| Compound | Space group | Case | Theory | Remark | B 1s BE shift vs. pristine crystal [eV] |
|---|---|---|---|---|---|
| cubic BN | F-43m, #216 | S–O defect pair (S_N–O_N), charge 0, atom: B with 2 N at 1.51 Å, 1 B at 1.68 Å and 1 S at 1.92 Å, 1.9 Å from the defect | HSE06 ΔSCF on r2SCAN geometries | such values missed their lab check, which had only other elements | -1.82 |